## step AlH(CH3)Cl* → AlHCl* + CH3* on the θ phase of CuAl2, (101) facet, Al/Cu-terminated
RPBE//rev-vdW-DF2 results
activation barrier relative to the adsorbed reactant: 0.58 eV
transition-state energy referenced to the vapor-phase reactant: -0.21 eV

## the reaction SiHCl3* → SiHCl2* + Cl* on Si-terminated CoSi2(111) precovered with 5.4 Co per nm², 1.12 nm² cell
rev-vdW-DF2 results
remark: this method missed its lab check on clean surfaces' barriers; it may split as it lands; the program warned about an electronic state; DFT didn't follow the whole path
activation barrier relative to the adsorbed reactant: 0.25 eV

## surface step H2* → 2 H* over Si-terminated Mo3Si(110) carrying 8.9 Si per nm², 1.35 nm² cell
r2SCAN+rVV10//rev-vdW-DF2 results
remark: the same calculation in rev-vdW-DF2 missed its lab check on clean surfaces' barriers; DFT didn't follow the whole path
activation barrier relative to the adsorbed reactant: 0.37 eV
reverse activation energy relative to the separately adsorbed products: 1.42 eV
transition-state energy referenced to the vapor-phase reactant: 0.30 eV

## dissociation of adsorbed Si2Cl6 into adsorbed SiCl2SiCl3 and adsorbed Cl on the Si-terminated (011) surface of PtSi (b < a < c setting) precovered with 5.1 F per nm², 1.58 nm² cell
RPBE//rev-vdW-DF2 results
remark: the layer rearranges into a higher form than its reference, and a lower one may exist; the reactant is unbound in this method, so this means little
activation barrier relative to the adsorbed reactant: 3.79 eV

## Ir(CH2CHCH2)3* → Ir(CH2CHCH2)2(CH2CHCH)* + H* on Ir(211) precovered with 7.7 O/nm², 1.82 nm² cell
rev-vdW-DF2 results
remark: this method missed its lab check on clean surfaces' barriers
activation barrier relative to the adsorbed reactant: 0.66 eV
transition-state energy referenced to the vapor-phase reactant: -1.49 eV

## the reaction H2O* → OH* + H* on Ru(0001) precovered with 1.9 (MeCp) per nm², 1.59 nm² cell
r2SCAN+rVV10//rev-vdW-DF2 results
remark: the same calculation in rev-vdW-DF2 missed its lab check on clean surfaces' barriers
activation barrier relative to the adsorbed reactant: 0.69 eV
reverse activation energy relative to the separately adsorbed products: 1.44 eV

## reaction AlCpI* → AlI* + (Cp)* on Al/Cu-terminated η2-CuAl(001) (axes b < c < a)
rev-vdW-DF2 results
remark: this method missed its lab check; an adsorbate has partly split; the saddle has no imaginary mode on a rigid slab
activation barrier relative to the adsorbed reactant: 0.21 eV

## formation of RuCl(CO)3* and CH3C(CH2)CH3* from Ru(CH3C(CH2)CH3)Cl(CO)3* on RuAl(110) terminated by both Al and Ru atoms
optB88-vdW//rev-vdW-DF2 results
remark: the same calculation in rev-vdW-DF2 missed its lab check; a ligand is bound by another atom than usual; the barrier may be far too high, as the path may not begin at the reactant's lowest pose
activation barrier relative to the adsorbed reactant: 1.21 eV

## decomposition of Si3H8* to SiH3SiH2* + SiH3* on Si-terminated TaSi2(10-12) with an overlayer of 11.8 Si atoms nm⁻², 1.53 nm² cell
r2SCAN+rVV10//rev-vdW-DF2 results
remark: the same calculation in rev-vdW-DF2 missed its lab check on clean surfaces' barriers
activation barrier relative to the adsorbed reactant: 1.00 eV
reverse activation energy relative to the separately adsorbed products: 2.66 eV
transition-state energy referenced to the vapor-phase reactant: 0.39 eV

## *SiIOCH3 decomposition to *CH3O + *SiI over the Si-terminated (021) facet of ZrSi2 (lattice constants c < a < b)
optB88-vdW//rev-vdW-DF2 results
remark: the same calculation in rev-vdW-DF2 missed its lab check
activation barrier relative to the adsorbed reactant: 0.58 eV

## dissociation of adsorbed Hf(N(CH3)2)4(NH2) into adsorbed Hf(N(CH3)2)4 and adsorbed NH2 on Hf/N-terminated HfN(100)
optB88-vdW//rev-vdW-DF2 results
remark: the same calculation in rev-vdW-DF2 missed its lab check
activation barrier relative to the adsorbed reactant: 1.02 eV

## reaction Al(CH3CH(CH2)CH3)3* → Al(CH3CH(CH2)CH3)2* + CH3CH(CH2)CH3* on Al/Ni-terminated NiAl(110) precovered with 1.2 iPr-dad per nm², 1.64 nm² cell, iPr-dad: 1,4-diisopropyl-1,4-diazabutadiene
optB88-vdW//rev-vdW-DF2 results
remark: the same calculation in rev-vdW-DF2 missed its lab check on clean surfaces' barriers
activation barrier relative to the adsorbed reactant: 0.33 eV